Cd3S2Se (P3m1), -0.75% biaxial strain in the (0001) plane; Stillinger-Weber (force field); E_strain 1.174 meV per atom; avg. in-plane stress (+ = tension) -0.989 GPa
tetragonal AgO4I (I-42m), +2.4% biaxial strain parallel to (001); HSE06@PBE; calculated energy band gap 1.87 eV; vs expt.: unstrained AgO4I (I41/a): band gap 1.69 eV (direct)
hexagonal tungsten molybdenum nitride W5Mo2N7 (P-6m2), [0001]–[11-20] shear strain: +4.5%; LDA; near-Fermi-level density of states (DOS, window half-width ≈ 0.4 eV) 0.519 states/eV per atom
AuAlN2 (R3m); PET-MAD-S 1.6 (machine-learned potential); lowest ω_opt(Γ) (< 0 if imaginary) 108.4 1/cm
bismuth telluride, isolated sheet, +2% in-plane biaxial strain; PBE+D3(BJ); E_strain 5.921 meV per atom; average in-plane stress σ_2D (+ tensile, − compressive) 1.378 N/m
monoclinic hafnium zirconium molybdenum nitride HfZr2MoN4 (C2/m); r2SCAN; ⟨d_NN⟩ (Mo site, 6-fold coordination) 2.316 Å
PtNiCuAl3 (P3m1); PBEsol; D_calc 8.479 g/cm^3; mean nearest-neighbour distance 2.520 Å; cell length a 4.183 Å; lattice parameter c 5.147 Å; ⟨d_NN⟩ (Pt site, 14-fold coordination) 2.747 Å
EuTe (Fm-3m), +2% uniaxial strain along [111]; PBEsol; cell length a 6.389 Å; D_calc 7.125 g/cm^3; mean nearest-neighbour distance 3.194 Å; minimum first-shell coordination distance d_min of Eu 3.194 Å; largest Eu–ligand distance in the first coordination shell 3.194 Å; average transverse strain -0.646 %; vs expt.: unstrained EuTe (Fm-3m): a = 6.598 Å (298.15 K); unstrained EuTe (rock salt, Fm-3m): density 6.45 g/cm³
tetragonal Pt-Cu-In compound Pt2CuIn (P4/mmm); PBE; cell length a 4.069 Å; lattice parameter c 3.833 Å; D_calc 14.88 g/cm^3; mean nearest-neighbour distance 2.795 Å; minimum first-shell coordination distance d_min of Pt 2.795 Å; largest Pt–ligand distance in the first coordination shell 2.878 Å
rhombohedral lithium bismuthate (R-3c); SevenNet-0 (machine-learned potential); enthalpy of formation -1.22 eV per atom
tetragonal scandium tantalate (I4_1md); PBE; calculated energy band gap 3.17 eV
trigonal Sn2CSi (P3m1), uniaxial [0001] strain of +1.2%; PBEsol; near-Fermi-level density of states (DOS, window half-width ≈ 0.2 eV) 0.198 states/eV per atom; Fermi-surface average of v_F 4.149 10⁵ m/s; E_strain 1.456 meV per atom; uniaxial stress (tension positive) 1.799 GPa